Ba$_{3}$ZnAs$_{2}$O [P4/mmm] by DFT (PBEsol) (remark: without LO-TO splitting) -> highest zone-center phonon frequency 347 cm-1
ordered In$_{0.6}$Ga$_{0.4}$As$_{0.2}$Sb$_{0.8}$ [Imm2] by PET-MAD-S 1.6 (machine-learned potential) (remark: without LO-TO splitting) -> highest zone-center phonon frequency 224 cm-1
W$_{3}$Ir [Pm$\bar{3}$n] by MACE-MPA-0 (machine-learned potential) (remark: without LO-TO splitting) -> highest zone-center phonon frequency 156 cm-1
PdCoPt$_{4}$ [Pmmm] by EAM (force field) (remark: without LO-TO splitting) -> highest zone-center phonon frequency 213 cm-1
Ni3Tl2SeS [R3m] by r2SCAN meta-GGA (remark: without LO-TO splitting) -> highest zone-center phonon frequency 385 cm-1
BaFeSO$_{6}$ [P312] by PET-OMat-S+D3(BJ) (machine-learned potential) (remark: without LO-TO splitting) -> highest zone-center phonon frequency 717 cm-1
Au$_{2}$Cu$_{3}$NiSn$_{2}$ [Amm2] by DFT (PBEsol) (remark: without LO-TO splitting) -> highest zone-center phonon frequency 213 cm-1
Cr$_{4}$Co$_{2}$CAs [P$\bar{3}$m1] by r2SCAN meta-GGA (remark: without LO-TO splitting) -> highest zone-center phonon frequency 723 cm-1
Zr2V2C3N [R-3m] by PET-MAD-S 1.6 (machine-learned potential) (remark: without LO-TO splitting) -> highest zone-center phonon frequency 691 cm-1
BaCaBiF [P4/nmm] by PET-MAD-S 1.6 (machine-learned potential) (remark: without LO-TO splitting) -> highest zone-center phonon frequency 225 cm-1
Ag$_{5}$Zn$_{3}$ [P2/m] by MACE-MPA-0 (machine-learned potential) (remark: without LO-TO splitting) -> highest zone-center phonon frequency 154 cm-1
C$_{16}$H$_{12}$N$_{2}$O$_{8}$PtS$_{4}$ [P$\bar{1}$], at a pressure of 4 GPa by rVV10 (remark: doubtful: the cell isn't fully relaxed; without LO-TO splitting) -> highest zone-center phonon frequency 3186 cm-1
ordered Na$_{0.5}$Li$_{0.5}$SnCl$_{3}$ [R3] by DFT (PBEsol) (remark: without LO-TO splitting) -> highest zone-center phonon frequency 251 cm-1
Fe$_{4}$Ni$_{3}$Pt$_{2}$ [Imm2] by MACE-MPA-0 (machine-learned potential) (remark: without LO-TO splitting) -> highest zone-center phonon frequency 245 cm-1
ordered Hf$_{0.5}$Zr$_{0.5}$ [P$\bar{6}$m2], (0001) plane strained biaxially by +1% by r2SCAN meta-GGA (remark: without LO-TO splitting) -> highest zone-center phonon frequency 123 cm-1
PbSnSTe [P4/mmm] by PET-MAD-S 1.6 (machine-learned potential) (remark: without LO-TO splitting) -> highest zone-center phonon frequency 100 cm-1
In6Al2N3As5 [R3m] by PET-OMat-S (machine-learned potential) (remark: without LO-TO splitting) -> highest zone-center phonon frequency 670 cm-1
V$_{2}$Pb [I4/mmm] by PET-OMat-S (machine-learned potential) (remark: without LO-TO splitting) -> highest zone-center phonon frequency 263 cm-1
FeCo$_{2}$Ni$_{2}$ [R3m] by MACE-MPA-0 (machine-learned potential) (remark: without LO-TO splitting) -> highest zone-center phonon frequency 247 cm-1
Ti$_{3}$Mo$_{4}$ [I4/mmm] by EAM (force field) (remark: without LO-TO splitting) -> highest zone-center phonon frequency 284 cm-1
ordered TlGaS$_{1.5}$Te$_{0.5}$ [Pm] by PET-OMat-S (machine-learned potential) (remark: doubtful: it relaxed to a cell whose proportions differ from the given one's by over 8%; without LO-TO splitting) -> highest zone-center phonon frequency 313 cm-1
Mg$_{2}$Ta$_{2}$O$_{7}$ [Fd$\bar{3}$m] by DFT (PBEsol) (remark: without LO-TO splitting) -> highest zone-center phonon frequency 944 cm-1
RhInCu$_{2}$ [Pmm2] by HSE06 hybrid DFT (remark: without LO-TO splitting) -> highest zone-center phonon frequency 230 cm-1
GaB$_{2}$NSb$_{2}$ [P3m1] by SevenNet-0 (machine-learned potential) (remark: without LO-TO splitting) -> highest zone-center phonon frequency 922 cm-1